Simulation summary

Calculations on KLaO₂ (space group R3̄m) (+1.2% isotropic strain within the (101̄0) plane) with DFT-LDA (remark: without LO-TO splitting) yield a top zone-centre optical mode of 417 1/cm.

With DFT (PBE), we obtain for TaCoP (space group Pnma) a calculated gap between occupied and unoccupied bands at the sampled k-points (may overestimate the band gap, reported as 0 below 0.1 eV) of 0.00 eV.

Calculations on SnGeTe2 (space group R-3m) (+1.6% biaxial strain in the (0001) plane, other dimensions held) with PET-OMat-S (machine-learned potential) yield an elastic strain energy of 4.437 meV atom⁻¹ and an average in-plane stress (tensile positive) of 1.420 GPa.

Calculations on Sr₂AlBiO₆ (space group P4/mmm) with MACE-MPA-0 (machine-learned potential) yield a second-order elastic constant C44 of 78.15 GPa, a Poisson's ratio (Hill) of 0.229, a longitudinal wave velocity of the polycrystalline aggregate of 6.182 km s⁻¹, a polycrystalline transverse sound velocity of 3.665 km s⁻¹ and a Debye temperature (elastic) of 507.8 K.